First-principles data

formula, functional, nearest Cu neighbor distance at the minimum-energy binding site [Å], elevation above the unadsorbed surface's outermost atom at the energetically lowest site [Å], Bader charge at the lowest-energy site [e], "abs(μ_spin) on the adatom (Hirshfeld, lowest site) [Bohr magnetons]"
Ga adatom on Cu(100), r2SCAN+rVV10, 2.42, 1.63, 0.22, 0.00